{"compound": "amorphous ZrO2 film with TiN(001) top and bottom electrodes", "system": "model's 11 Zr atoms bonded to six O in the amorphous ZrO2 in a stack", "method": "PBEsol on r2SCAN geometries", "remark": "atoms' shifts narrowly missed their lab check; one small model of the interface; the stack has a lower, rebuilt form; the shift's zero is unsure by a few tenths of an eV", "mean initial-state Zr 3d binding-energy shift (relative to the mean line 3 to 5.5 Å from the metal in the amorphous ZrO2) [eV]": 0.01, "lowest initial-state Zr 3d binding-energy shift (relative to the mean line 3 to 5.5 Å from the metal in the amorphous ZrO2) [eV]": -0.37, "highest initial-state Zr 3d binding-energy shift (relative to the mean line 3 to 5.5 Å from the metal in the amorphous ZrO2) [eV]": 0.51}